[r2SCAN+rVV10] Rb3S2F [R-3c, #167]: density = 3.31 g/cm³, decomposition energy ΔEd (compound minus competing phases) = 13 meV/atom, cohesive energy (E_coh) = 3.28 eV/atom